First-principles data

## Re3P4 (#12)
DFT (r2SCAN) results
Re RMS displacement per axis at 0 K: 0.025 Å
P RMS displacement per axis at 0 K: 0.042 Å

## La4Cu4O4SeS3 (#99)
DFT (r2SCAN) results
La RMS displacement per axis at 0 K: 0.033 Å
Cu RMS displacement per axis at 0 K: 0.058 Å
O RMS displacement per axis at 0 K: 0.056 Å
Se RMS displacement per axis at 0 K: 0.043 Å
S RMS displacement per axis at 0 K: 0.053 Å

## LaYS3 (#11)
DFT (r2SCAN) results
La RMS displacement per axis at 0 K: 0.036 Å
Y RMS displacement per axis at 0 K: 0.040 Å
S RMS displacement per axis at 0 K: 0.052 Å

## CdP4 (#14)
DFT (r2SCAN) results
Cd RMS displacement per axis at 0 K: 0.052 Å
P RMS displacement per axis at 0 K: 0.050 Å

## perovskite-type YRh3B (#221)
DFT (r2SCAN) results
Y RMS displacement per axis at 0 K: 0.037 Å
Rh RMS displacement per axis at 0 K: 0.035 Å
B RMS displacement per axis at 0 K: 0.057 Å

## RhNbO4 (#109)
DFT (r2SCAN) results
Rh RMS displacement per axis at 0 K: 0.029 Å
Nb RMS displacement per axis at 0 K: 0.034 Å
O RMS displacement per axis at 0 K: 0.053 Å

## NdP5 (#11)
DFT (r2SCAN) results
Nd RMS displacement per axis at 0 K: 0.036 Å
P RMS displacement per axis at 0 K: 0.050 Å

## cotunnite (PbCl2)
r2SCAN+rVV10 results
Pb RMS displacement per axis at 0 K: 0.043 Å
Cl RMS displacement per axis at 0 K: 0.062 Å

## zircon-type ThGeO4
DFT (r2SCAN) results
Th RMS displacement per axis at 0 K: 0.026 Å
Ge RMS displacement per axis at 0 K: 0.034 Å
O RMS displacement per axis at 0 K: 0.059 Å

## K2CuTaSe4 (#70)
r2SCAN+rVV10 results
K RMS displacement per axis at 0 K: 0.071 Å
Cu RMS displacement per axis at 0 K: 0.054 Å
Ta RMS displacement per axis at 0 K: 0.034 Å
Se RMS displacement per axis at 0 K: 0.050 Å

## rock-salt LiCl (#225)
DFT (r2SCAN) results
Li RMS displacement per axis at 0 K: 0.105 Å
Cl RMS displacement per axis at 0 K: 0.059 Å

## P2S7 (#14)
r2SCAN+rVV10 results
P RMS displacement per axis at 0 K: 0.054 Å
S RMS displacement per axis at 0 K: 0.064 Å